First-principles data

ReMoB2 [Amm2, No. 38] by HSE06 hybrid DFT -> average volume per atom 10.0 A^3/atom